DFT results

Formula  System  Functional  Remark  Result
a free-standing (0001) film of 7 cation layers cut from wurtzite (P63mc) AlN  2×2 cell, with 3 × (OH⁻ added on the positive face and H⁺ added on the negative face), doped with 1 La for Al per 33 Å² cell, dopants in the outermost cation layer at the polarization's positive face  r2SCAN on r2SCAN+rVV10 geometries  not checked against measurements; includes a lasting rearrangement of the host; sensitive to the arrangement of H  change in vacuum-level offset upon doping (positive-polarization face minus negative-polarization face) -0.77 eV
isolated slab with 6 metal-atom layers built from bulk ferroelectric Pca21 HfO$_{2}$ in the (111) orientation  P along c, 1 × (+OH⁻ positive face, +H⁺ negative face), 2 Al-for-Hf substitution and 1 V_O per 45 Å² surface cell, dopants in the first cation layer at the P-head face  r2SCAN on r2SCAN+rVV10 geometries  not checked against measurements; includes a lasting rearrangement of the host; sensitive to the arrangement of H  change in vacuum-level offset upon doping (positive-polarization face minus negative-polarization face) 0.30 eV
isolated slab with 6 metal-atom layers built from bulk ferroelectric Pca21 ZrO$_{2}$ in the (001) orientation  P along c, 1×2 supercell, 2 × (OH⁻ on the P+ face, H⁺ on the P− face), 1 Nb_Zr and 1 N_O per 53 Å² cell, dopants in the surface cation layer of the P+ face  PBEsol on r2SCAN+rVV10 geometries  not checked against measurements; includes a lasting rearrangement of the host; sensitive to the arrangement of H  change in vacuum-level offset upon doping (positive-polarization face minus negative-polarization face) -0.17 eV
isolated slab with 6 metal-atom layers built from bulk ferroelectric Pca21 ZrO$_{2}$ in the (001) orientation  polar axis c, 1×2 cell, with 2 × (OH⁻ added on the positive face and H⁺ added on the negative face), doped with 1 La for Zr and 1 interstitial H per 53 Å² cell, dopants in the middle layers  LDA on r2SCAN+rVV10 geometries  not checked against measurements; includes a rearrangement of a face; sensitive to the arrangement of H; its sign can depend on which middle layer the dopants took  change in vacuum-level offset upon doping (positive-polarization face minus negative-polarization face) -1.04 eV
isolated slab with 6 metal-atom layers built from bulk ferroelectric Pca21 HfO$_{2}$ in the (001) orientation  polar axis c, 1×2 cell, with 2 × (OH⁻ added on the positive face and H⁺ added on the negative face), doped with 2 N for O and 1 O vacancy per 52 Å² cell, dopants in the middle layers  PBEsol on r2SCAN+rVV10 geometries  not checked against measurements; the doped film is only metastable; includes a rearrangement of a face; sensitive to the arrangement of H; its sign can depend on which middle layer the dopants took  change in vacuum-level offset upon doping (positive-polarization face minus negative-polarization face) -0.30 eV
free-standing wz-ZnO(0001) (bulk space group P6_3mc, thickness of 7 cation layers)  2×2 periodicity with 2 × (OH⁻ on the positive-polarization face + H⁺ on the negative-polarization face), Be_Zn doping of 1 per 36 Å² cell in the outermost cation layer at the negative-polarization face  r2SCAN+rVV10  not checked against measurements; sensitive to the arrangement of H  change in vacuum-level offset upon doping (positive-polarization face minus negative-polarization face) 0.06 eV
isolated slab with 6 metal-atom layers built from bulk ferroelectric Pca21 Hf$_{0.5}$Zr$_{0.5}$O$_{2}$ in the (100) orientation  polar axis c, Hf and Zr in alternate planes, 1×2 cell, bare, doped with 1 La for Hf and 1 F for O per 51 Å² cell, dopants in the middle layers  LDA on r2SCAN+rVV10 geometries  not checked against measurements; its sign can depend on which middle layer the dopants took  ΔE$_{vac}$(doped) − ΔE$_{vac}$(undoped), both taken as the originally higher-E$_{vac}$ face minus the originally lower one -0.32 eV